DFT results

Within DFT-r2SCAN, TaFe3 (R-3m) is found to have a V/N of 13 Å³/atom.
Within DFT-r2SCAN, monoclinic K5HfO3N (#14) is found to have a V/N of 32 Å³/atom.
Within DFT-r2SCAN, orthorhombic K2CuMn2(SeH)Se3 (#39) is found to have a V/N of 23 Å³/atom.
monoclinic intermetallic MnAg2Au2 (#12) was studied in DFT-r2SCAN, where its V/N equals 17 Å³/atom.
orthorhombic Mg2GeS4 (#62) was studied in DFT-r2SCAN, where its V/N equals 21 Å³/atom.
Within DFT-r2SCAN, W2Fe6C (Pmmm) is found to have a V/N of 12 Å³/atom.
BiRuO4 (C2/c) was studied in HSEsol, where its V/N equals 12 Å³/atom.
Within r2SCAN+rVV10, monoclinic gold indium molybdenum sulfide AuInMoS4 (#4) is found to have a V/N of 23 Å³/atom.
tetragonal intermetallic Co5Cu3Be6 (#123) was studied in DFT-r2SCAN, where its V/N equals 9 Å³/atom.
Within DFT-r2SCAN, ZrTi2C (R-3m) is found to have a V/N of 16 Å³/atom.
Within r2SCAN+rVV10, Al2SeF4 (Cmmm) is found to have a V/N of 13 Å³/atom.
Within r2SCAN+rVV10, triclinic gold molybdenum telluride Au4MoTe4 (#2) is found to have a V/N of 24 Å³/atom.
Within DFT-r2SCAN, HfTa2Sn3 (Fmmm) is found to have a V/N of 21 Å³/atom.
Within DFT-r2SCAN, MoNiIrSi2 (Pnma) is found to have a V/N of 13 Å³/atom.
orthorhombic barium yttrium phosphide Ba3Y2P4 (#63) was studied in DFT-r2SCAN, where its V/N equals 32 Å³/atom.
monoclinic bismuth indium tungsten selenide BiInWSe5 (#14) was studied in r2SCAN+rVV10, where its V/N equals 25 Å³/atom.